Simulation summary

1. zinc ZIF whose ligands have Cl, H and H at positions 2, 4 and 5, respectively: PBE-D4 refractive index (RI) 1.354, low-frequency dielectric constant 2.08, mass per unit volume 1.08 g/cm3
2. AcAlO3 (space group Pm-3m): r2SCAN, of the electrons alone, at long wavelengths RI 2.034, optical birefringence 0.000
3. YInSe2 (space group R-3m): r2SCAN, of the electrons alone, at long wavelengths RI 2.878, optical birefringence 0.210
4. double perovskite Sr2AlTaO6: r2SCAN, of the electrons alone RI 2.004, optical birefringence 0.000
5. LAU-type SiO2 containing 6 sulfur bridges: PBE perturbation theory refractive index (RI) 1.564
6. magnesium ZIF whose ligands have Br, F and F at positions 2, 4 and 5, respectively: the DFT code (rVV10) refractive index (RI) 1.355, low-frequency dielectric constant 2.18, mass per unit volume 1.50 g/cm3
7. SiGeO4 with the LAU topology and 0 CF2 bridges: PBE-D4 refractive index (RI) 1.484, low-frequency dielectric constant 4.02, mass per unit volume 2.44 g/cm3
8. ZSM-22-type SiO2 (TON) with 3 CH2 linkages: the DFT code (rVV10) refractive index (RI) 1.495, low-frequency dielectric constant 3.77, mass per unit volume 1.90 g/cm3
9. zinc zeolitic imidazolate framework with fluorine in the 2,4,5-positions: PBE-D3 refractive index (RI) 1.295, low-frequency dielectric constant 1.97, mass per unit volume 1.26 g/cm3
10. zinc ZIF whose ligands have H, F and F at positions 2, 4 and 5, respectively: PBE-D4 refractive index (RI) 1.288, low-frequency dielectric constant 2.12, largest pore cavity diameter d_LCD 11.6 Å
11. Pb2OS (space group P4/nmm): HSE06+D3, of the electrons alone, at long wavelengths RI 2.870, optical birefringence 0.336
12. Mg ZIF with Br at position 2 and Cl at 4 and 5: PBE-D4 refractive index (RI) 1.461, low-frequency dielectric constant 2.43, largest pore cavity diameter d_LCD 9.39 Å